Compound, Space group, Case, Functional, Remark, Result, expt.
cesium peroxide (CsO), "Immm, no. 71", -, DFT-PBE, doubtful: it includes the strain energy of another functional's geometry, formation enthalpy -0.90 eV/atom, formation enthalpy = -120.5 kcal/mol for Cs2O2
Pb2Sn2S2TeSe, "Pm, no. 6", 1/1 superlattice, PET-OMat-S (machine-learned potential), -, G_VRH 17.53 GPa; Young's modulus (Voigt–Reuss–Hill average) 44.41 GPa, -
tetragonal tungsten disilicide, "I4/mmm, no. 139", -, WC, -, electronic density of states near the Fermi level (within about 0.4 eV) 0.137 states/eV per atom, -
gallium(II) sulfide (GaS), -, "sheet, two monolayers in the same orientation, sulfur above gallium", PBE+D3(BJ), -, interlayer binding energy E_b of the two sheets 0.279 J m-2, -